DFT results

crystal & symmetry & theory & result \\
\hline
Hf2AsN & P6_3/mmc & DFT-r2SCAN & N 2p PDOS per atom integrated over occupied states 4.1; normalized first moment of the occupied N 2p projected density of states about EF -5.74 eV \\
Y5Ir4Zn & P4/mmm & DFT-r2SCAN & imaginary part of the dielectric constant due to interband transitions at 0.5 eV 90; imaginary part of the dielectric constant due to interband transitions at 0.75 eV 59; imaginary part of the dielectric constant due to interband transitions at 1 eV 60; imaginary part of the dielectric constant due to interband transitions at 1.25 eV 36; imaginary part of the dielectric constant due to interband transitions at 1.5 eV 21; imaginary part of the dielectric constant due to interband transitions at 2 eV 9.6 \\
Ni4ScGe2 & P4_2/mnm & DFT-r2SCAN & magnitude of CQ(Ni) 4.04 MHz; highest NQR transition frequency for Ni 2.17 MHz; Vzz(Ge) 3.87 ×10²¹ V/m²; η of the EFG at Ge 0.90; magnitude of CQ(Ge) 18.4 MHz; highest NQR transition frequency for Ge 2.85 MHz \\
Rb2PbF6 & P-3m1 & DFT-r2SCAN & r2SCAN gap without SOC 4.38 eV \\
Ni4HfSi2 & P4_2/mnm & DFT-r2SCAN & cell volume per atom 12 Å³ per atom \\
UPSe & P4/nmm & DFT-r2SCAN & U-projected spin moment magnitude from a calculation with spin-orbit coupling 2.11 μB; total ms (with SOC) 2.31 μB per formula unit \\
MgFeCrO4 & P4122 & r2SCAN+U & theoretical bandgap 2.0 eV \\
Sn6Au2Pd & C2/m & DFT-r2SCAN & Pd 4d PDOS per atom integrated over occupied states 9.3; normalized first moment of the occupied Pd 4d projected density of states about EF -3.74 eV; Au 5d PDOS per atom integrated over occupied states 9.6; normalized first moment of the occupied Au 5d projected density of states about EF -5.31 eV; Sn 5s PDOS per atom integrated over occupied states 1.6; normalized first moment of the occupied Sn 5s projected density of states about EF -7.24 eV \\